Calculated properties

C4H5CuN2S3 in No. 14 by r2SCAN+rVV10 -> hole density of states mass 2.0 m_e, effective density of valence states at 300 K 7.1e+19 per cm³, distance to the next valence band 0.00 eV
Hg3ZrSe2Br6 in No. 14 by r2SCAN+rVV10 -> hole density of states mass 3.8 m_e, effective density of valence states at 300 K 1.8e+20 per cm³, distance to the next valence band 0.00 eV
α-SnS in No. 62 by r2SCAN+rVV10 -> hole density of states mass 1.1 m_e, effective density of valence states at 300 K 3e+19 per cm³, distance to the next valence band 0.00 eV
Co2(CO3)Cl2 in P21/m by r2SCAN+U+rVV10 -> hole density of states mass 15 m_e, effective density of valence states at 300 K 1.4e+21 per cm³, distance to the next valence band of its spin 0.00 eV